Computed values

Formula & Symmetry & observed & Theory & Remark & Total magnetic moment per atom [Bohr magnetons per atom] \\
\hline
Fe$_{12}$Nd$_2$P$_7$ & P$\bar{6}$ & - & DFT (r2SCAN) & 4f moments left out; the magnetic order is undecided & 0.00 \\
In$_2$S$_2$Se & I4$_1$md & - & r²SCAN+rVV10 & - & 0.00 \\
CuN$_2$Sr$_2$ & I4/mmm & - & DFT (r2SCAN) & the magnetic order is undecided & 0.00 \\
MnPt2 & I41/amd & - & DFT (r2SCAN) & - & 0.00 \\
Au$_5$Sr$_7$ & C2/m & - & DFT (r2SCAN) & - & 0.00 \\
Sb$_3$Te & Cmcm & - & rev-vdW-DF2 & - & 0.00 \\
Na3AlP2 & Ibam & - & hybrid DFT (HSE06) & - & 0.00 \\
SrSi6N8 & Imm2 & - & DFT (r2SCAN) & - & 0.00 \\
Sr2MgGe2O7 & P-421m & - & r²SCAN+rVV10 & - & 0.00 \\
Cu3Ag2 & I4/mmm & - & DFT (r2SCAN) & - & 0.00 \\
Cr$_2$O$_5$Ti & Cmcm & - & r²SCAN+U & - & 0.75 \\
Nb$_2$Se & C2/m & - & DFT (r2SCAN) & - & 0.00 \\
MgTeO4 & P21/c & - & DFT (r2SCAN) & - & 0.00 \\
Ge$_4$Hf$_3$Pd$_4$ & Immm & - & DFT (r2SCAN) & - & 0.00 \\
TiVC2 & R-3m & - & DFT (r2SCAN) & - & 0.00 \\
Ba$_2$Pt$_3$ & P$\bar{3}$m1 & - & DFT (r2SCAN) & - & 0.00 \\
AlCoMn$_2$ & F$\bar{4}$3m & saturation moment per atom 0.487 μB (inverse Heusler, arc-melted) & DFT (r2SCAN) & - & 0.49 \\
Ni2MnGa & I4/mmm & Ni2MnGa (Fm-3m): saturation moment per atom 1.05 μB & r²SCAN+rVV10 & - & 1.18 \\
GeSc$_2$Te$_4$ & R$\bar{3}$m & - & vdW-DF3-opt2 & - & 0.00 \\
In$_3$MoO$_7$ & P2$_1$ & - & r²SCAN+U & the magnetic order is undecided & 0.09 \\
AlGe & P21/c & - & DFT (r2SCAN) & - & 0.00 \\
infinite-layer CaCuO$_2$ & - & - & DFT (r2SCAN) & - & 0.00 \\
K$_6$O$_{23}$Si$_{10}$ & Amm2 & - & DFT (r2SCAN) & - & 0.00 \\
BeHg$_2$Te$_3$ & Imm2 & - & DFT (r2SCAN) & - & 0.00 \\
BaCu$_3$Ge$_2$ & P6/mmm & - & DFT (r2SCAN) & - & 0.00 \\
L12 LuPd$_3$ & - & - & DFT (r2SCAN) & - & 0.00 \\
MgTeO3 & R-3 & - & DFT (r2SCAN) & - & 0.00 \\
FeO$_3$Y & R$\bar{3}$c & - & r²SCAN+U & - & 0.00 \\
Br$_2$Mg & Ibam & - & HSE06+D3 & - & 0.00 \\
C$_2$LaNi & Amm2 & - & DFT (r2SCAN) & - & 0.00 \\
HfW$_7$ & P4/mmm & - & DFT (r2SCAN) & - & 0.00 \\
ZnCN2 & I-42d & - & DFT (r2SCAN) & - & 0.00 \\